Simulation summary

## amorphous oxide with a metal composition of In:Ga:Zn = 3:2:1, Zn atom (bonded to 4 O; 3.23 Å from the defect) at an O vacancy (charge 0; the missing O was bonded to 1 In, 1 Ga and 1 Zn; nearest metals Zn at 2.1 Å, In at 2.3 Å, Ga at 2.5 Å, Ga at 2.6 Å and Zn at 3.2 Å)
r²SCAN results
remark: such values missed their lab check; a learned potential made the glass
⁶⁷Zn NQCC (C_Q): 16.6 MHz
asymmetry parameter of the nuclear quadrupole interaction: 0.84

## wurtzite GaN [P6₃mc], Au_Ga, charge +1, spin 3/2, about C3v symmetry, nucleus: Ga with 4 N at 1.94 to 1.96 Å, 3.23 Å from the atom with the most spin, mean of 3 alike
DD-PBE0 on HSE06 geometries results
e²qQ/h for ⁶⁹Ga: 11.4 MHz
local spin population from Voronoi analysis: 0.003 electrons

## the reaction AlCl4* → AlCl3* + Cl* on Al/Cu-terminated θ-CuAl2(101)
harmonic transition-state theory on rev-vdW-DF2 results
remark: this method missed its lab check on barriers
log10(k1/s⁻¹), forward step, T = 200 °C: 11.7
log10(k1/s⁻¹), forward step, T = 300 °C: 11.8
log10(k1/s⁻¹), forward step, T = 400 °C: 11.9
300 °C reverse rate constant per site at unit coverages, log10(k/s⁻¹): 6.8

## aqueous conversion of [Ga(C5H7NO4)(H2O)3]⁺ (octahedral, singlet, ligand bound by 1 amine N and 2 carboxyl O) to [Ga(C5H8NO4)(OH)(H2O)3]⁺ (octahedral, singlet, ligand bound by 1 amine N and 1 carboxyl O, protonated at carboxyl O), balanced by liquid water; ligand, in any protonation state: L-glutamate
PBE0-D3(BJ)/SMD//B3LYP-D4 with no outer waters results
remark: not checked against measurements
standard Gibbs energy difference (products − reactants) at 25 °C: 4.3 kJ mol⁻¹

## intermediate of the gas-phase silylation Rh(Me-amd)(CO)2 + Si2H6 → Rh(SiH3)(CO)2 + SiH3N(C(CH3)(NCH3))(CH3), singlet, whose only reacting bonds are the old Rh-N and the new Rh-Si; Me-amd: N,N'-dimethylacetamidinate
ωB97M-V//ωB97X-D3(BJ) results
remark: not checked against measurements
enthalpy at 298 K with respect to the infinitely separated reactants: -67.8 kJ mol⁻¹

## SiIN(C(CH₃)(NCH₃))(CH₃) on Co/Si-terminated CoSi₂(110)
r2SCAN+rVV10//rev-vdW-DF2 results
remark: the same calculation in rev-vdW-DF2 missed its lab check
E_f vs. CH₄(g), NH₃(g), SiH₄(g), HI(g) and H₂(g): 1.82 eV

## o-HfO₂ [Pca2₁], W_Hf, total magnetic moment 1 μB for q = -3 and 0 μB for q = -4
DD-r2SCAN results
remark: such values missed their lab check
emission bandwidth at 0 K for hole capture by a center of charge -4: 0.41 eV

## free-standing Hf₀.₅Zr₀.₅O₂ slab (parent phase: polar orthorhombic Pca21, orientation: (011), cation layers: 8), polarization along c, alternating Hf and Zr planes, 1 O replaced by NH per 37 Å² cell on each surface
one-shot HSE06 on r2SCAN+rVV10 orbitals and geometries results
remark: not checked against measurements; the bare film is only metastable; it may have no barrier to the lower form; sensitive to the arrangement of H; only metastable
ionization potential change ΔI compared with the bare slab (bulk valence band top to vacuum level, both faces averaged): -0.09 eV

## a Ge dangling bond (backed by two Si and one Ge) with added OH near the interface of SiO2 on relaxed Si0.5Ge0.5(001), 0.5 Å into the Si0.5Ge0.5 from interface 2
r²SCAN results
remark: one site in one model; a metastable level in HSE06; a lower structure may be missing; the passivant doesn't stay bonded at the defect; the defect moves or rebonds away from this site; its rebonding leaves an atom further out short of a bond; its depth differs with its charge; the same calculation in HSE06 missed its lab check
thermodynamic charge-state transition energy (-1/-2) from the valence band top of Si₀.₅Ge₀.₅: 0.58 eV

## a single W adatom at a close-packed step of Pd(100)
RPBE results
remark: the same calculation in r2SCAN+rVV10 missed its lab check on metal adatoms; the adatom is metastable, as it's lower once it enters or rearranges the surface; the slab's magnetism may be an artefact
adsorption energy at the step foot, relative to the free atom (negative = bound): -6.549 eV

## dimer-reconstructed Si(100)-(2×1) surface with each dimer atom capped by one Cl, etch step (*Si)2SnCl2 + Cl(g) → (*Si)SnCl3 + *Si• (Cl• breaking the Sn-Si back bond, from the Sn side; once the site has reacted with 1 Cl2; Sn in place of the reacting Si atom), A = 1.18 nm² per surface cell
HSE06-D3(BJ)//r2SCAN+rVV10 results
remark: not checked against measurements; includes the strain of a crowded layer; without the halogen atom's spin-orbit coupling
E_ads before reaction (negative = bound): -0.37 eV
ΔE from the separated reactants to the product: -1.70 eV

## reaction Si2H6* → 2 SiH3* on Si-terminated PtSi(011) (axes b < a < c) precovered with 15.8 Si per nm², lateral cell area: 1.58 nm²
r2SCAN+rVV10//rev-vdW-DF2 results
remark: not checked against measurements; the surface itself rearranges; the layer rearranges into a lower form than its reference; the search may have missed a lower arrangement of the layer
reaction energy relative to isolated adsorbed species, without coadsorbate interactions: -1.40 eV